{"formula": "LaHgHfP₃", "sg": "P2₁/m", "xc": "r2SCAN", "V/N [Å³/atom]": 21.9}
{"formula": "rubidium tribromide", "sg": "P1̄", "xc": "B1WC", "calculated minimum direct band gap [eV]": 2.653}
{"formula": "Y₂Hf₂GeSi", "sg": "P4mm", "xc": "SOGGA11", "electronic density of states near the Fermi level (within about 0.2 eV) [states/eV per atom]": 0.704}
{"formula": "BaCdSn", "sg": "Cmcm", "xc": "MACE-MPA-0 (machine-learned potential)", "maximum phonon frequency at Γ (simulation cell) [cm^-1]": 138.1}